{"compound": "MgGaRhO4", "space_group": "Imma", "system": "at 600 K", "method": "r2SCAN", "lattice thermal conductivity [W m⁻¹ K⁻¹]": 22, "kL (no isotope scattering) [W m⁻¹ K⁻¹]": 22, "κL at 100 nm grain size [W m⁻¹ K⁻¹]": 12, "lattice thermal diffusivity [mm²/s]": 6.0, "CV [MJ/(m³ K)]": 3.63, "heat-capacity-weighted anharmonic linewidth-to-frequency ratio in percent": 1.2}
{"compound": "MgMn2F6", "space_group": "P42/mnm", "method": "r2SCAN+U", "Mg phonon band center [cm^-1]": 339, "Mn phonon band center [cm^-1]": 203, "F phonon band center [cm^-1]": 278}
{"compound": "AlPSe2S2", "space_group": "P222", "method": "r2SCAN + spin-orbit coupling", "thermopower of the undoped material at 900 K assuming DOS-proportional scattering [μV K⁻¹]": 115}
{"compound": "langasite-type Ba3Ga3TaSi2O14", "system": "hole transport", "method": "r2SCAN + spin-orbit coupling", "remark": "The holes are so heavy that they may hop rather than move in bands, which the calculation assumes", "(S²σ/τ)_max at T = 300 K [×10¹⁰ W/(m K² s)]": 7.0, "(S²σ/τ)_max at T = 600 K [×10¹⁰ W/(m K² s)]": 7.2, "(S²σ/τ)_max at T = 900 K [×10¹⁰ W/(m K² s)]": 7.2}